First-principles data

Calculations on In2AlP2As in P3m1 (at 6 GPa) with PET-OMat-S (machine-learned potential) yield a volume per atom of 23 Å³/atom.

Calculations on Ti8C5 in R-3m (at 16 GPa) with GFN1-xTB (tight binding) yield a volume per atom of 11 Å³/atom.

Calculations on InSSbTe2 in R3m with PBE+D3(BJ) yield a volume per atom of 28 Å³/atom.

Calculations on GeN4Si2 in Pm (-1.6% biaxial strain in the (100) plane) with DFT-PBE yield a volume per atom of 11 Å³/atom.

Calculations on MoNbS8W2 in Pmm2 (+2% biaxial strain in the (010) plane) with GFN1-xTB (tight binding) yield a volume per atom of 18 Å³/atom.

Calculations on Ni3Cu3Sn2 in R3m (at 6 GPa) with DFT-PBEsol yield a volume per atom of 13 Å³/atom.

Calculations on CGeO4 in F-43m with DFT-r2SCAN yield a volume per atom of 15 Å³/atom.

With PET-OMat-S (machine-learned potential), we obtain for BaIP in Cc (+0.8% biaxial strain in the (010) plane) a volume per atom of 37 Å³/atom.